Computed values

r2SCAN meta-GGA predicts that Cu2 Ge1 Mg1 S2 Te2 (Fmm2) (on the lattice of Cu2CdGeS2Te2) (remark: without LO-TO splitting) has a top zone-centre optical mode of 303 cm⁻¹.

r2SCAN meta-GGA predicts that strontium tantalum oxide (Sr3Ta2O8) (R-3m) (on the lattice of Ba3Ta2O8) (remark: without LO-TO splitting) has a top zone-centre optical mode of 840 cm⁻¹.

DFT (PBEsol) predicts that As1 Br2 Cd3 Cl1 (Pm) (remark: without LO-TO splitting) has a top zone-centre optical mode of 246 cm⁻¹.

DFT (PBEsol) gives ScZr2ZnCu2Al3 (Amm2) (remark: without LO-TO splitting) a top zone-centre optical mode of 326 cm⁻¹.

PET-OMat-S (machine-learned potential) gives the Co-Cu-In compound CoCu2In2 (P3m1) (remark: without LO-TO splitting) a top zone-centre optical mode of 209 cm⁻¹.

DFT (PBEsol) gives potassium silver platinum fluoride (KAgPtF6) (P312) (on the lattice of RbAgPtF6) (remark: without LO-TO splitting) a top zone-centre optical mode of 557 cm⁻¹.

r2SCAN meta-GGA gives hafnium palladium copper silicide (HfPdCuSi2) (I-4m2) (remark: without LO-TO splitting) a top zone-centre optical mode of 545 cm⁻¹.

PET-OMat-S (machine-learned potential) gives beryllium osmium silicide (BeOsSi) (I4mm) (remark: without LO-TO splitting) a top zone-centre optical mode of 557 cm⁻¹.

DFT (PBEsol) gives CaRuSn (P4/nmm) (remark: without LO-TO splitting) a top zone-centre optical mode of 223 cm⁻¹.

DFT (PBEsol) predicts that the Nb-Rh compound NbRh2 (Cmcm) (remark: without LO-TO splitting) has a top zone-centre optical mode of 217 cm⁻¹.

MACE-MPA-0 (machine-learned potential) predicts that the V-Al compound V2Al (I4/mmm) (remark: without LO-TO splitting) has a top zone-centre optical mode of 342 cm⁻¹.

rev-vdW-DF2 gives Al4P3As (P3m1) (remark: without LO-TO splitting) a top zone-centre optical mode of 450 cm⁻¹.